- erbium cobalt boride Er<sub>2</sub>Co<sub>7</sub>B<sub>3</sub> (P6/mmm): r2SCAN D(E<sub>F</sub>) 0.38 per eV per atom, bare electronic specific heat coefficient γ 10.8 mJ/(mol K²)